First-principles data

r²SCAN predicts that a K-for-In substitution (KIn) in InAlP2 (indium aluminum phosphide) in P-4m2, no. 115 has a nearest-neighbor K-P distance (charge state +1) of 2.90 Å, a K off-site displacement, q = +1 of 1.00 Å, a nearest-neighbor K-P distance (charge state -1) of 2.79 Å, a K off-site displacement, q = -1 of 0.57 Å, a nearest-neighbor K-P distance (charge state -2) of 2.81 Å and a K off-site displacement, q = -2 of 0.16 Å.